[PBE] SrGa2In2 (Imm2, orthorhombic), (010) surface plane, 9.8 Å film: mean nearest-neighbor separation = 2.902 Å, film thickness t from the outermost nuclear positions = 7.941 Å, separation of the closest pair of atoms = 2.664 Å
[HSE06@PBE] cubic SrF2 (Fm-3m), (110) surface, 8.2 Å film: valence band maximum below the vacuum level = 8.33 eV [experimental value: SrF2 (Fm-3m): ionisation energy = 10.96 eV (printed as work function, counted from valence band top)]
[PBEsol] LaAlO3 (Imma, orthorhombic), Ge replacing Al, 1 in 8: cell length a = 5.375 Å, b lattice parameter = 7.496 Å, c = 5.385 Å, average distance from the dopant site to its 6 nearest neighbors = 1.884 Å, volume change per atom = 0.506 %
[HSE06@PBE] Bi2O2Se (I4/mmm), (101) surface, 11.1 Å film: calculated Eg^dir = 2.200 eV
[r2SCAN] In2AlBAs4 (Pmm2, orthorhombic): average volume per atom = 22.9 Å³/atom
[PBEsol] LiAgCl2 (P4/mmm), (110) surface, 10.7 Å film: γ_surf = 0.15 J/m^2
[PET-OMat-S (machine-learned potential)] TaSi (P63/mmc, hexagonal), (0001) surface plane, 9.8 Å film: γ_surf = 1.32 J/m^2
[LDA] MoSeTe (Pmma, orthorhombic), nanosheet, 2 layers: average electron effective mass = 0.67 m_e
[PBEsol] LiCuS (P42/mmc): hole conductivity effective mass (directional harmonic mean) = 0.209 m_e, polycrystalline shear modulus in the Voigt-Reuss-Hill approximation = 38.75 GPa, Young's modulus E in the Hill approximation = 99.44 GPa, stiffness matrix element C11 = 128.2 GPa, stiffness matrix element C12 = 43.22 GPa
[r²SCAN+D3(BJ)] Bi2Sb2SeTe5 (C2/m, monoclinic), nanosheet, 1 layer: formation energy per atom = -0.16 eV atom⁻¹
[PBE] hcp Ti, substitutional Mg, 4.17% Mg: density of electronic states g(E) within roughly 0.4 eV on either side of the Fermi level = 1.252 states/eV per atom
[vdW-DF-C09] C (R-3m, rhombohedral), nanosheet, 2 layers: cleaving energy = 0.60 J/m^2